Relaxed structures from a DFT study of the aqueous equilibrium [Pb(C2H6O7P2)(H2O)3] ⇌ [Pb(C2H5O7P2)(H2O)3]⁻ + H⁺; ligand, in any protonation state: 1-hydroxyethane-1,1-diphosphonate

They can include metastable forms and fragments. Learned potentials proposed many of the starting structures.

A dissolved species (2 C, 13 H, 11 O, 2 P and 1 Pb atoms, charge -1, singlet), relaxed in B3LYP-D4 in a continuum of water:
29
pbc="F F F"
Pb -0.427 -2.002 1.668
O 2.793 0.014 0.183
P 1.918 1.33 -0.144
O 0.894 1.532 0.965
O 2.874 2.46 -0.378
C 1.033 0.888 -1.707
C 0.03 1.989 -2.069
O 2.054 0.814 -2.725
P 0.202 -0.808 -1.651
O 0.743 -1.541 -0.384
O -1.311 -0.607 -1.529
O 0.66 -1.472 -2.934
H -0.475 1.745 -3.015
H 0.554 2.949 -2.193
H -0.734 2.107 -1.289
O 1.059 -0.275 2.931
O -2.465 -1.105 3.32
O -1.434 0.229 1.04
O -2.413 -2.501 0.002
H 2.187 -0.776 0.11
H 1.868 -0.01 -3.221
H 1.071 0.482 2.283
H 0.572 0.052 3.704
H -2.485 -0.278 2.806
H -2.135 -0.848 4.196
H -1.6 0.079 0.075
H -0.629 0.818 1.036
H -2.305 -3.391 -0.37
H -2.101 -1.875 -0.709

A dissolved species (2 C, 11 H, 10 O, 2 P and 1 Pb atoms, charge -1, singlet), relaxed in B3LYP-D4 in a continuum of water:
26
pbc="F F F"
Pb 0.122 -0.048 2.383
O 1.219 -1.327 0.665
P 1.745 -0.754 -0.651
O 2.516 0.639 -0.335
O 2.682 -1.625 -1.422
C 0.296 -0.224 -1.667
C -0.555 -1.441 -2.034
O 0.826 0.363 -2.872
P -0.697 1.113 -0.772
O 0.118 1.444 0.521
O -2.064 0.553 -0.382
O -0.712 2.274 -1.743
H 0.039 -2.146 -2.637
H -1.428 -1.127 -2.626
H -0.914 -1.966 -1.14
O -2.378 1.444 2.258
O 2.64 0.918 2.602
O -1.808 -1.517 1.307
H 1.84 1.269 0.026
H 0.456 1.268 -2.912
H -2.427 1.201 1.303
H -3.09 0.939 2.68
H 3.009 0.738 1.718
H 3.157 0.365 3.209
H -2.033 -0.851 0.601
H -2.559 -1.5 1.92

A dissolved species (2 C, 7 H, 8 O, 2 P and 1 Pb atoms, charge -1, singlet), relaxed in B3LYP-D4 in a continuum of water:
20
pbc="F F F"
Pb -0.384 -2.469 -1.272
O 1.84 -1.568 -0.093
P 1.53 -0.155 -0.649
O 0.556 -0.371 -1.837
O 2.721 0.718 -0.939
C 0.546 0.723 0.677
C -0.383 1.785 0.08
O 1.473 1.33 1.597
P -0.426 -0.515 1.64
O -1.211 0.103 2.75
O -1.23 -1.322 0.614
O 0.7 -1.471 2.275
H 0.192 2.479 -0.553
H -0.858 2.362 0.887
H -1.172 1.33 -0.536
O -2.491 -1.287 -2.19
H 2.227 1.65 1.072
H 1.314 -1.725 1.528
H -2.482 -1.236 -3.16
H -2.463 -0.362 -1.892

A dissolved species (2 C, 5 H, 7 O, 2 P and 1 Pb atoms, charge -1, singlet), relaxed in B3LYP-D4 in a continuum of water:
17
pbc="F F F"
Pb -1.918 0.879 2.556
O -1.52 -1.665 -0.232
P -0.188 -1.44 0.647
O 0.647 -2.675 0.571
O -0.605 -1.009 2.061
C 0.631 0.018 -0.156
C 0.988 -0.296 -1.605
O 1.855 0.277 0.556
P -0.47 1.524 0.005
O -0.146 2.03 1.442
O -1.928 0.974 0.1
O -0.217 2.5 -1.102
H 1.523 0.556 -2.049
H 1.634 -1.185 -1.658
H 0.084 -0.487 -2.2
H -1.997 -0.798 -0.281
H 1.626 0.798 1.347

A dissolved species with 12 outer waters (2 C, 31 H, 20 O, 2 P and 1 Pb atoms, charge -1, singlet), relaxed in B3LYP-D4 in a continuum of water:
56
pbc="F F F"
Pb -2.05 -2.584 -2.052
O 1.337 -1.722 -0.67
P 0.648 -0.516 -1.313
O -0.398 -0.965 -2.369
O 1.603 0.508 -1.906
C -0.306 0.311 0.066
C -1.286 1.363 -0.458
O 0.642 0.901 0.971
P -1.21 -0.975 1.043
O -1.858 -0.411 2.275
O -2.171 -1.686 0.1
O -0.049 -1.978 1.5
H -0.75 2.108 -1.063
H -1.765 1.879 0.386
H -2.066 0.907 -1.08
O -3.636 -0.856 -2.718
H 1.154 1.622 0.517
H 0.618 -2.072 0.743
H -3.11 -0.152 -3.169
H -4.107 -0.427 -1.95
O -4.198 0.874 1.776
H -3.355 0.401 1.995
H -4.839 0.566 2.435
O -1.748 0.743 -3.941
H -1.688 0.435 -4.859
H -1.154 0.137 -3.423
O 0.598 2.427 -3.634
H -0.275 2.041 -3.839
H 0.987 1.765 -3.017
O 2.879 -3.225 -2.304
H 2.281 -3.771 -2.836
H 2.284 -2.723 -1.687
O -5.076 0.186 -0.716
H -4.725 0.431 0.179
H -5.588 0.955 -1.006
O -0.289 1.458 3.566
H -0.97 0.789 3.329
H 0.166 1.538 2.703
O 2.861 -0.263 2.199
H 2.56 -0.227 3.138
H 2.056 -0.009 1.697
O 2.304 2.612 -0.326
H 2.219 1.903 -1.007
H 3.107 2.376 0.195
O 1.666 -0.175 4.722
H 1.262 -1.068 4.624
H 0.963 0.438 4.403
O 4.419 1.776 1.288
H 4.588 2.41 2.001
H 3.905 1.039 1.712
O 0.467 -2.637 4.165
H 0.305 -2.467 3.212
H 1.088 -3.381 4.184
O 3.487 -0.737 -3.551
H 2.85 -0.221 -3.007
H 3.362 -1.652 -3.221

A dissolved species with 12 outer waters (2 C, 35 H, 22 O, 2 P and 1 Pb atoms, charge -1, singlet), relaxed in B3LYP-D4 in a continuum of water:
62
pbc="F F F"
Pb -0.004 -1.173 1.632
O 1.647 -1.853 -0.079
P 2.076 -1.052 -1.296
O 2.543 0.399 -0.816
O 3.213 -1.676 -2.077
C 0.634 -0.838 -2.428
C 0.218 -2.225 -2.93
O 1.087 -0.055 -3.549
P -0.814 0.059 -1.631
O -0.491 0.294 -0.14
O -2.06 -0.814 -1.776
O -0.877 1.387 -2.381
H 1.061 -2.707 -3.447
H -0.618 -2.129 -3.636
H -0.099 -2.87 -2.099
O -1.758 0.509 2.878
O 1.78 0.805 1.835
O -2.139 -2.306 0.522
H 2.107 1.252 -1.178
H 0.576 0.777 -3.532
H -1.636 1.353 2.376
H -2.622 0.147 2.563
H 2.22 0.647 0.971
H 2.416 0.504 2.536
H -2.154 -1.864 -0.365
H -2.858 -1.852 1.015
O -3.368 -0.906 -4.152
H -4.05 -0.223 -4.073
H -2.876 -0.864 -3.293
O -4.215 0.556 -0.729
H -3.505 0.004 -1.138
H -3.866 1.47 -0.843
O -1.347 2.528 1.089
H -1.026 1.745 0.569
H -0.531 3.056 1.22
O -3.979 -0.56 1.712
H -4.148 -0.077 0.857
H -4.845 -0.712 2.118
O 1.387 -1.663 4.922
H 1.591 -2.06 5.782
H 0.654 -1.019 5.1
O -0.554 0.216 5.29
H -1.218 0.012 5.965
H -1.063 0.334 4.449
O 3.36 -0.17 3.798
H 2.687 -0.722 4.276
H 3.652 0.491 4.445
O 1.45 2.631 -1.52
H 0.548 2.354 -1.81
H 1.342 3.024 -0.624
O 3.413 -4.377 -2.274
H 3.34 -3.393 -2.183
H 4.089 -4.632 -1.629
O -2.845 2.976 -1.223
H -2.403 3.027 -0.347
H -2.184 2.471 -1.754
O 1.27 3.412 1.168
H 1.797 4.096 1.607
H 1.548 2.548 1.559
O 4.539 -0.099 -3.862
H 4.055 -0.67 -3.214
H 3.85 0.474 -4.228

A dissolved species with 12 outer waters (2 C, 39 H, 24 O, 2 P and 1 Pb atoms, charge -1, singlet), relaxed in B3LYP-D4 in a continuum of water:
68
pbc="F F F"
Pb -0.423 -0.097 1.592
O 0.85 -1.768 -0.058
P 1.931 -1.322 -1.018
O 2.984 -0.369 -0.252
O 2.711 -2.43 -1.674
C 1.161 -0.179 -2.259
C 0.34 -0.98 -3.275
O 2.238 0.524 -2.896
P 0.089 1.02 -1.318
O 0.844 1.295 0.022
O -1.205 0.283 -0.956
O -0.133 2.283 -2.124
H 1.01 -1.609 -3.878
H -0.203 -0.301 -3.949
H -0.393 -1.627 -2.775
O -2.644 1.452 1.547
O 2.065 -0.679 2.739
O -2.524 -2.08 -0.869
H 2.492 0.443 0.025
H 1.87 1.142 -3.572
H -2.43 2.175 0.903
H -3.339 0.894 1.126
H 2.689 -0.489 2.019
H 1.93 -1.662 2.689
H -1.93 -1.298 -0.963
H -3.296 -1.712 -0.399
O 1.563 -3.26 2.121
H 1.348 -2.842 1.253
H 0.687 -3.594 2.426
O -0.003 1.965 3.177
H 0.717 1.749 3.822
H -0.839 2.039 3.698
O -1.025 -4.159 2.579
H -1.151 -4.256 1.597
H -1.592 -3.415 2.831
O -2.558 2.189 4.149
H -2.762 1.905 3.222
H -2.862 1.461 4.712
O -1.285 -4.41 -0.114
H -1.706 -3.563 -0.399
H -0.42 -4.454 -0.58
O -4.436 -0.213 0.245
H -5.385 -0.183 0.435
H -4.313 0.268 -0.613
O 1.18 -4.735 -1.441
H 1.04 -5.076 -2.336
H 1.74 -3.93 -1.56
O 2.256 3.594 0.165
H 3.056 3.427 0.685
H 1.802 2.715 0.099
O -3.557 1.06 -1.992
H -2.646 0.833 -1.665
H -3.621 2.022 -1.9
O 1.013 2.405 -4.538
H 1.56 3.203 -4.603
H 0.51 2.502 -3.687
O 0.069 4.337 1.725
H 0.889 4.219 1.193
H 0.059 3.537 2.3
O -1.857 3.532 -0.092
H -1.176 3.882 0.535
H -1.337 3.199 -0.852
O 4.088 -1.397 -3.876
H 3.541 -0.593 -3.76
H 3.741 -1.95 -3.142
O 2.005 1.082 4.802
H 2.811 1.619 4.821
H 2.173 0.378 4.13
